| formula | case | theory | remark | result |
|---|---|---|---|---|
| bare ruthenium(0001) | TaCl5 adsorbed on a full inhibitor layer of (dimethylamino)trimethylsilane (bound by SiMe3(NMe2) → SiC5H14N* + ½ H2; 1.9 per nm²), less one molecule per cell,, surface cell area 1.57 nm², p = 10 Pa | transition-state theory on r²SCAN+rVV10 | not checked against measurements; with estimated vibrations | log10 of the equilibrium fractional coverage by the intact molecule, ignoring reactions (400 °C) 0.0 |
| clean distorted cubic-phase TaN(100) | reaction HfCl4 → HfCl3* + Cl* at a full inhibitor layer of bis(dimethylamino)dimethylsilane (bound by SiMe2(NMe2)2 → SiC4H12N* + C2H6N*; 1.3 per nm²), surface cell area 1.54 nm², p = 10 Pa | transition-state theory on rev-vdW-DF2//r²SCAN+rVV10 | not checked against measurements; its electronic state is in doubt; the ideal slab's distortion is peculiar to this cell; with estimated vibrations | log10 of the rate constant of the reaction from the adsorbed state in s⁻¹ (250 °C) 5.2 |
| bare W(110) | reaction C6H5* + H2O → C6H6 + OH* at a full inhibitor layer of C6H6 (bound by C6H6 → C6H5* + ½ H2; 2.7 per nm²), 1.48 nm² cell | r²SCAN+rVV10 | this method missed its lab check on layers' densities and losses; includes a rearrangement of the surface | activation barrier (from the adsorbed state) 0.10 eV |
| bare molybdenum(110) | MoCl5 adsorbed on a full inhibitor layer of 1,3-diisopropylimidazol-2-ylidene (bound by IiPr → C9H15N2* + ½ H2; 2.0 per nm²), supercell area of 1.54 nm² | r²SCAN+rVV10 | not checked against measurements; the adsorbed precursor is ionized, so this holds only at about one per cell; the reference layer relaxed to a lower form | molecular adsorption energy (negative if bound) -2.66 eV |
| clean TiN(100) | reaction TiI4 → TiI3* + I* at a full inhibitor layer of aniline (bound by aniline → C6H6N* + ½ H2; 4.5 per nm²), less one molecule per cell,, surface cell area 1.78 nm², p = 10 Pa | transition-state theory on rev-vdW-DF2//r²SCAN+rVV10 | not checked against measurements; from a constrained structure, not a true saddle; its electronic state is in doubt; the top may be a constrained point on the way into the layer; with estimated vibrations | Arrhenius activation energy of the reaction from the adsorbed state (400 °C) 0.75 eV; log10 of the rate constant of the reaction from the adsorbed state in s⁻¹ (400 °C) 6.6; log10 of the forward rate per site in s⁻¹, ignoring the reverse reaction (400 °C) -3.5 |
| a-MoO3 with 4.1 OH/nm² (Mo native oxide model) | reaction [C2H5O]* + Ru(tmm)(CO)3 → [C2H5O]Ru(tmm)(CO)2* + CO (Ru(tmm)(CO)3 = tricarbonyl(trimethylenemethane)ruthenium) at a full inhibitor layer of ethanol (bound by EtOH + OH* → C2H5O* + H2O; 3.4 per nm²), less one molecule per cell,, surface cell area 1.46 nm², p = 10 Pa | transition-state theory on r²SCAN+rVV10 | not checked against measurements; from a constrained structure, not a true saddle; one patch of a glass that a learned potential made; with estimated vibrations | log10 of the net rate per site in s⁻¹, ignoring competing reactions (150 °C) -15.4; log10 of the net rate per site in s⁻¹, ignoring competing reactions (250 °C) -12.5; log10 of the net rate per site in s⁻¹, ignoring competing reactions (350 °C) -10.5 |
| bare Cu(111) | reaction [C5HF6O2]* + Ru(tmm)(CO)3 → [C5HF6O2]Ru(tmm)(CO)2* + CO (Ru(tmm)(CO)3 = tricarbonyl(trimethylenemethane)ruthenium) at a full inhibitor layer of hexafluoroacetylacetone (enol) (bound by Hhfac → C5HO2F6* + ½ H2; 2.7 per nm²), 1.48 nm² cell, gas at 10 Pa | transition-state theory on rev-vdW-DF2//r²SCAN+rVV10 | not checked against measurements; an unconfirmed saddle; with estimated vibrations | log10 of the rate constant of the reaction from the adsorbed state in s⁻¹ (250 °C) -9.3; log10 of the reaction probability per collision (250 °C) -24.9 |
| clean, unfunctionalized surface of amorphous HfO2 | reaction [C2H6N]* + Ru(tmm)(CO)3 → [C2H6N]Ru(tmm)(CO)2* + CO (Ru(tmm)(CO)3 = tricarbonyl(trimethylenemethane)ruthenium) at a full inhibitor layer of (dimethylamino)trimethylsilane (bound by SiMe3(NMe2) → SiC3H9* + C2H6N*; 0.8 per nm²), surface cell area 1.19 nm², p = 10 Pa | transition-state theory on rev-vdW-DF2//r²SCAN+rVV10 | not checked against measurements; an unconfirmed saddle; one patch of a glass that a learned potential made; with estimated vibrations | log10 of the net rate per site in s⁻¹, ignoring competing reactions (150 °C) -19.2; log10 of the net rate per site in s⁻¹, ignoring competing reactions (250 °C) -15.7; log10 of the net rate per site in s⁻¹, ignoring competing reactions (350 °C) -13.3 |